Computed values

rhombohedral aluminum trifluoride, Al-site Ge, in the growth regime where the defect forms most readily by r2SCAN with HSE06 band edges -> formation energy E_f of the defect with charge 0 for a Fermi level at the top of the valence band 1.91 eV
Bi6HfO8(PO4)2 (C2), Nb on Hf's site, in the growth that favours it most by r2SCAN with HSE06 band edges (remark: further charges may be stable) -> formation energy E_f of the defect with charge +1 for a Fermi level at the top of the valence band -2.53 eV, formation energy E_f of the defect with charge 0 for a Fermi level at the top of the valence band 0.95 eV, formation energy E_f of the defect with charge -1 for a Fermi level at the top of the valence band 4.97 eV, formation energy E_f of the defect with charge -2 for a Fermi level at the top of the valence band 9.03 eV, formation energy E_f of the defect with charge -3 for a Fermi level at the top of the valence band 12.94 eV
Ba2Ti4O9F2 (C2/m), S on F's site, in the growth that favours it most by r2SCAN with HSE06 band edges (remark: further charges may be stable) -> formation energy E_f of the defect with charge +1 for a Fermi level at the top of the valence band 0.25 eV
baddeleyite-type titanium(IV) oxide, Ti-site Nb, in the growth regime where the defect forms most readily by r2SCAN with HSE06 band edges (remark: further charges may be stable) -> formation energy E_f of the defect with charge +1 for a Fermi level at the top of the valence band -3.02 eV